DFT results

cubic Y$_{2}$O$_{3}$, Al at the Y position paired with N at the O position, charge -1, on the Y site with 6 O at 2.25 to 2.33 Å, atom: Y with 5 O at 2.16 to 2.44 Å and 1 N at 2.38 Å, 2.4 Å from the defect
functional: HSE06 ΔSCF on r2SCAN geometries
remark: such values missed their lab check, which had only other elements
core-level Y 3d binding-energy shift (relative to the same site in the perfect crystal): -0.77 eV
core-level Y 3d binding-energy shift (relative to the mean over Y's sites in the perfect crystal): -0.80 eV